DFT results

The Al_W^{0} defect in AlWTi2 (space group No. 123) (32-atom cell) was studied in vdW-DF-cx, where its electronic DOS in a window of about ±0.4 eV centered on the Fermi energy equals 0.661 states/eV per atom.
FePtCu2 (space group I-4m2) was studied in EAM (force field), where its polycrystalline shear modulus in the Voigt-Reuss-Hill approximation equals 43.12 GPa, its Hill-averaged Young's modulus equals 118.4 GPa, its C11 equals 185.1 GPa, its C12 equals 121.7 GPa, its C13 equals 154.0 GPa and its C33 equals 183.6 GPa.
Within DFT (r2SCAN), the Se_Br defect (3-fold site) in Ba4SbBr5 (space group No. 12) (1 in 15) is found to have a total spin magnetic moment of the cell of 1 μ_B and a largest on-site spin moment of 0.282 μ_B.
As substituting for Te in kotulskite (PdTe) (space group P63/mmc) (1 in 24) was studied in r²SCAN+SOC (remark: doubtful), where its electronic DOS in a window of about ±0.4 eV centered on the Fermi energy equals 0.426 states/eV per atom.
The Nb_Ta^{0} defect in Ru6NbTa2Ti3 (space group No. 139) (24-atom cell) was studied in DFT (PBEsol), where its electronic DOS in a window of about ±0.4 eV centered on the Fermi energy equals 1.110 states/eV per atom.
Within TM, orthorhombic lanthanum gallate (remark: doubtful: it includes the strain energy of another functional's geometry) is found to have an E_form of -2.85 eV atom⁻¹.
a (110)-oriented Ga5FeRu4 surface (space group No. 123) (6.3 Å film) was studied in HSEsol, where its computed Eg equals 0.00 eV.
Hg4CdSSe4 (space group No. 119) was studied in hybrid DFT (HSE06), where its computed Eg equals 0.21 eV.
Within DFT (PBEsol), a (11-20)-oriented WV4 surface (space group No. 166) (8.5 Å film) is found to have a work function Φ of 4.85 eV.
Within hybrid DFT (HSE06), Ga12K11CsH12 (space group No. 12) (close pair) (remark: doubtful: it includes the strain energy of another functional's geometry) is found to have a pair association energy (negative favors association) of 0.160 eV.
B8As3P5 (space group No. 8) was studied in Hartree-Fock (remark: doubtful: it includes the strain energy of another functional's geometry), where its mixing enthalpy with respect to P63mc BP and P63mc BAs equals 11.62 meV/atom.
a (100)-oriented Zn2CoMn surface (space group No. 139) (5.5 Å film) was studied in DFT (r2SCAN), where its mean nearest-neighbour (NN) spacing equals 2.546 Å, its geometric slab thickness excluding atomic radii equals 3.757 Å and its minimum atomic pair distance r_min equals 2.494 Å.
AlV3Zr2 (space group No. 166) was studied in DFT (PBEsol), where its bulk modulus K equals 141 GPa.
a (010)-oriented NiZr2S4 surface (space group No. 8) (5.5 Å film) was studied in DFT (LDA), where its electron affinity (EA) equals 4.52 eV.
Within DFT (r2SCAN), the V_S^{0} defect (site 2 of 2) in Hf3S4Te2 (space group No. 164) (36-atom cell, from the pure elements) (remark: doubtful: it includes the strain energy of another functional's geometry) is found to have a defect formation enthalpy ΔHf of 4.64 eV.
Within SevenNet-l3i5 (machine-learned potential), Ir substituting for Sc in wolframite-type ScNbO4 (space group P2/c) (1 in 8) is found to have a substitution energy E_sub of 8.56 eV.
Within r²SCAN+SOC, W3HfN2 (space group No. 99) is found to have an electronic DOS in a window of about ±0.4 eV centered on the Fermi energy of 0.288 states/eV per atom.
Within hybrid DFT (HSE06), La3P2 (space group R-3m) (remark: doubtful: it includes the strain energy of another functional's geometry) is found to have an E_form of -1.41 eV atom⁻¹.
Within DFT (LDA), the Pd_Ru defect in Ir3RuCa2Si4 (space group No. 115) (1 in 4) (remark: doubtful: it includes the strain energy of another functional's geometry) is found to have a substitution energy E_sub of -0.40 eV.
Within DFT (r2SCAN), Ir13Ag2Ta12 (space group No. 8) (close pair) is found to have a minimum Ag–Ag separation of 2.756 Å.
Within GAM, BaRuCoO5 (space group C2/c) (remark: doubtful: the moment doesn't fit the electron count, so bands are partly filled on this k-mesh) is found to have a largest on-site spin moment of 2.699 μ_B.
a (010)-oriented SrLiAs surface (space group No. 62) (11.2 Å film) was studied in DFT (PBEsol), where its E_vac − E_VBM equals 3.03 eV.
The Fe_Rh^{0} defect (site 2 of 5) in Rh14FeV (space group No. 123) (32-atom cell) was studied in DFT (r2SCAN), where its electronic DOS in a window of about ±0.4 eV centered on the Fermi energy equals 1.032 states/eV per atom, its spin polarization ratio near the Fermi energy equals 0.32 %, its total spin magnetic moment of the cell equals 11.7 μ_B and its largest on-site spin moment equals 3.442 μ_B.
Within r²SCAN+rVV10, the As_Ga^{0} defect (site 1 of 4) in Ga4In3AsSb6 (space group No. 1) (28-atom cell, from the pure elements) (remark: doubtful: it includes the strain energy of another functional's geometry) is found to have a defect formation enthalpy ΔHf of 1.51 eV.
a (0001)-oriented Ga3InAg3 surface (space group No. 194) (9.5 Å film) was studied in DFT (r2SCAN) (remark: doubtful), where its electronic DOS in a window of about ±0.2 eV centered on the Fermi energy equals 0.332 states/eV per atom.
Within MACE-MPA-0 (machine-learned potential), a (11-20)-oriented ZnRhSr2 surface (space group No. 160) (4.3 Å film) is found to have a surface energy σ of 0.52 J m⁻².
AuLaAsH (space group No. 156) was studied in PET-OMat-S (machine-learned potential) (remark: without LO-TO splitting), where its top zone-centre optical mode equals 1274 1/cm.
The Ga_Cu defect in CuAu3 (space group No. 221) (25% Ga) was studied in hybrid DFT (HSE06), where its electronic DOS in a window of about ±0.4 eV centered on the Fermi energy equals 0.265 states/eV per atom.
Within DFT (r2SCAN), a (110)-oriented Ru2BaO8 surface (space group No. 12) (9.4 Å film) is found to have an E_vac − E_VBM of 6.02 eV.
Within DFT (r2SCAN), a (101) film of FePt4Pd (about 11 Å thick) is found to have a work function Φ of 5.08 eV.
Within rMS-RPBEl, Cu3MnO4 (space group No. 69) is found to have an electronic DOS in a window of about ±0.4 eV centered on the Fermi energy of 0.479 states/eV per atom, a spin polarization ratio near the Fermi energy of -14.44 % and a largest on-site spin moment of 3.546 μ_B.
Within DFT (r2SCAN), the (10-10) surface of ScZr2N3 (space group P-3m1) (5.5 Å film) is found to have a mean nearest-neighbour (NN) spacing of 2.025 Å, a geometric slab thickness excluding atomic radii of 4.298 Å and a minimum atomic pair distance r_min of 1.960 Å.